Compound	Space group	Theory	Result
Ag2AlTe3	Cc	r2SCAN+rVV10	Ag 4d partial density of states at the Fermi level per eV per Ag atom 0.27; Al 3p partial density of states at the Fermi level per eV per Al atom 0.051; Te 5s partial density of states at the Fermi level per eV per Te atom 0.007; Te 5p partial density of states at the Fermi level per eV per Te atom 0.83
Cs₂Zn₃RhF₁₂	R3̄m, #166	r²SCAN	ωp 0.62 eV; Fermi-surface rms average of vF 0.88 ×10⁵ m/s; ρ·λ 152 ×10⁻¹⁶ Ω m²; lowest plasma frequency ωp 0.23 eV; ħω_p (max) 0.74 eV; ρλ product along the best axis 118 ×10⁻¹⁶ Ω m²
MgRh₃Ge₇	R3̄c, #167	r²SCAN	unscreened Drude ħω_p 2.91 eV; lowest principal unscreened plasma frequency 2.35 eV; lowest-energy plasmon 18.18 eV; solar absorptance of an opaque sample 45 %; T_vis of a 10 nm film 19 %; spectral width of the hyperbolic regime 0.00 eV
AlCl4	P-1	r2SCAN+rVV10	formation energy relative to the convex hull 58 meV/atom; cohesive energy per atom 3.27 eV/atom; theoretical density 2.10 g/cm³
TlPdI2Br6	P1	r2SCAN+rVV10	size of the spin moment per palladium atom with spin-orbit interaction included 0.38 Bohr magnetons
BaCd2(PO4)2	R-3	r²SCAN	formation energy relative to the convex hull 17 meV/atom; cohesive energy per atom 4.99 eV/atom; theoretical density 5.36 g/cm³
ThGa₂	P6/mmm, #191	r²SCAN	unscreened Drude ħω_p 2.89 eV; lowest principal unscreened plasma frequency 2.59 eV; lowest-energy plasmon 14.24 eV; −Re(ε)/Im(ε) at a wavelength of 633 nm 0.06; solar absorptance of an opaque sample 43 %; T_vis of a 10 nm film 24 %
TiNbMn	Imma, #74	r²SCAN	Vzz at the Ti nucleus 1.63 ×10²¹ V/m²; ηQ(Ti) 0.12; Ti quadrupolar coupling constant CQ (absolute value) 9.73 MHz; highest zero-field quadrupole resonance frequency of the Ti nuclei 2.08 MHz; Vzz at the Nb nucleus 7.22 ×10²¹ V/m²; ηQ(Nb) 0.37